We ran DFT (r2SCAN) on NaGe3P3 (space group Pmc21) and found that its formation energy per atom is -0.22 eV atom⁻¹.
When electron carriers in BaTe2 (barium ditelluride) (space group #140) is calculated with HSE06+SOC, the maximum S²σ/τ at 300 K for abs(S) ≥ 100 μV/K is 25 ×10¹⁰ W/(m K² s).
We ran r²SCAN+U and HSE06 on MnTa2O6 (space group Pbcn) and found that its wavenumber of the most intense infrared band is 242 cm^-1, its maximum IR mode intensity is 1399 km/mol, its ΣI_IR is 10015 km/mol and its largest ω_LO among the polar modes is 877 cm^-1.
When PrNaO2 (space group #141) is calculated with DFT (r2SCAN), the volume per atom is 15.9 Å^3/atom.